{"compound": "tetragonal PtMg2SrGe", "space_group": "I4mm", "method": "HSE06", "density of states within about 0.2 eV of the Fermi level [states/eV per atom]": 0.327}
{"compound": "orthorhombic LuB2C", "space_group": "Pbam", "system": "(100) slab, 13.3 Å thick", "method": "HISS", "work function [eV]": 3.28}
{"compound": "tetragonal In2ScYN4", "space_group": "I4/mmm", "system": "F_i^× center, pure-element reservoirs, 32-atom supercell", "method": "HSE06", "remark": "doubtful: it includes the strain energy of another functional's geometry", "formation energy [eV]": 0.03}
{"compound": "orthorhombic Al12W2NbTi", "space_group": "Pmmm", "system": "V_W^× center, pure-element reservoirs, 32-atom supercell", "method": "r²SCAN", "formation energy [eV]": 0.86}
{"compound": "tetragonal UPTe", "space_group": "I4/mmm", "system": "V_P^× center, pure-element reservoirs, 30-atom supercell", "method": "LDA", "remark": "doubtful: it includes the strain energy of another functional's geometry", "formation energy [eV]": 2.16}
{"compound": "orthorhombic CuAg4", "space_group": "Pmmm", "method": "PBEsol", "volume [Å³ per atom]": 15.7}
{"compound": "Al5GaP4As2", "space_group": "Cm", "method": "HSE06", "volume [Å³ per atom]": 21.2}
{"compound": "trigonal CdCa2I6", "space_group": "P-31m", "system": "Ca_i^× center, calculated in a cell of 27 atoms", "method": "LDA", "remark": "doubtful", "net spin moment of the cell [μB]": 0.130, "largest spin moment on one atom [μB]": 0.025}
{"compound": "Ti2CoSe4", "system": "(110) film, thickness: approx. 10 Å", "method": "optPBE-vdW", "calculated band gap [eV]": 0.00}
{"compound": "monoclinic BiInAu", "space_group": "C2/m", "system": "As_Bi center, 1 out of 8", "method": "PBEsol", "density of states within about 0.4 eV of the Fermi level [states/eV per atom]": 0.379}
{"compound": "Zr2Ni3CuGa2", "space_group": "P3m1", "system": "(11-20) surface, 10.2 Å film", "method": "r2SCAN+rVV10", "density of states within about 0.2 eV of the Fermi level [states/eV per atom]": 0.685}
{"compound": "monoclinic SnTiSSe3", "space_group": "Cm", "system": "sheet, 2-layer stack", "method": "HSE06+D3(BJ)", "calculated band gap [eV]": 0.00}
{"compound": "hexagonal Al3CuNb2", "space_group": "P63/mmc", "system": "(10-10) slab, 4.4 Å thick", "method": "PBEsol", "density of states within about 0.2 eV of the Fermi level [states/eV per atom]": 0.957}
{"compound": "tetragonal Ta2NbV2C5", "space_group": "I4/mmm", "system": "(110) slab, 8.7 Å thick", "method": "r2SCAN+SOC", "work function [eV]": 3.76}
{"compound": "tetragonal ZnLiRbO2", "space_group": "I-4m2", "method": "r²SCAN", "formation energy [eV per atom]": -1.68}
{"compound": "tetragonal Mo4Nb5", "space_group": "I4/mmm", "system": "(110) slab, 20.4 Å thick", "method": "r²SCAN", "calculated band gap [eV]": 0.00}
{"compound": "tetragonal SnTa8", "space_group": "I4/mmm", "method": "r²SCAN", "density of states within about 0.2 eV of the Fermi level [states/eV per atom]": 0.976}
{"compound": "tetragonal Pt5Co4", "space_group": "I4/mmm", "system": "Au_Pt center (next to 8 Co and 4 Pt), 1 out of 15", "method": "PBEsol", "substitution energy [eV]": 0.49}
{"compound": "Mo3VS6Se2", "space_group": "Cm", "system": "neutral S vacancy (site 6 of 6), 24-atom cell", "method": "LDA", "density of states within about 0.4 eV of the Fermi level [states/eV per atom]": 0.285, "net spin moment of the cell [μB]": 0.001, "largest spin moment on one atom [μB]": 0.001}
{"compound": "HfZr2Co3", "space_group": "P-3m1", "system": "V substituting for Zr (site 1 of 3), 1 in 12", "method": "r2SCAN+rVV10", "density of states within about 0.4 eV of the Fermi level [states/eV per atom]": 0.499, "spin polarisation near the Fermi level [%]": 58.91, "net spin moment of the cell [μB]": 18.92, "largest spin moment on one atom [μB]": 1.823}
{"compound": "tetragonal CaRbSb", "space_group": "P4/nmm", "system": "(100) slab, 16.0 Å thick", "method": "HSE06", "ionization potential [eV]": 3.73}
{"compound": "Ti2TaMo3", "system": "(110) film, about 9 Å thick, with W for the outermost Ti", "method": "PBEsol", "work function [eV]": 4.72}
{"compound": "triclinic NbCuO3", "space_group": "P-1", "system": "(010) slab, 13.5 Å thick", "method": "HSE06", "remark": "doubtful: it includes the strain energy of another functional's geometry", "surface energy [J/m²]": 0.56}
{"compound": "monoclinic yttrium(III) oxide", "space_group": "C2/m", "system": "Ge_O center (site 3 of 5), 1 out of 27", "method": "r²SCAN", "substitution energy [eV]": 10.10}
{"compound": "double perovskite PtCoLa2O6", "system": "In_Co center, 1 out of 4", "method": "PBEsol", "net spin moment of the cell [μB]": 8, "largest spin moment on one atom [μB]": 2.197}
{"compound": "SnGe7C2", "space_group": "I-4m2", "system": "neutral Ge vacancy (site 2 of 4), 50-atom cell", "method": "r²SCAN", "density of states within about 0.4 eV of the Fermi level [states/eV per atom]": 0.228}
{"compound": "tetragonal ordered Zn0.5Cd0.25Hg0.25Te", "space_group": "I-42m", "method": "HSE06", "formation energy [eV per atom]": -0.51}
{"compound": "orthorhombic AlPd2", "space_group": "Pnma", "system": "Li_Al center, 1 out of 8", "method": "HSE06", "remark": "doubtful: it includes the strain energy of another functional's geometry", "substitution energy [eV]": 1.43}
{"compound": "monoclinic Co2Ir3Ru2", "space_group": "C2/m", "system": "(100) slab, 8.7 Å thick", "method": "r2SCAN+rVV10", "surface energy [J/m²]": 2.94}
{"compound": "rhombohedral Zn4AgAu2", "space_group": "R-3m", "method": "MACE-MPA-0 (machine-learned potential)", "formation energy [eV per atom]": -0.16}
{"compound": "monoclinic PtCuSr3O6", "space_group": "C2/c", "system": "Nb_Pt center, 1 out of 4", "method": "HSE12", "remark": "not the ground state; doubtful", "calculated widest gap near the Fermi level [eV]": 2.251}
{"compound": "tetragonal Pd4ScBa2Sb3", "space_group": "P-4m2", "method": "PBEsol", "density of states within about 0.4 eV of the Fermi level [states/eV per atom]": 0.561}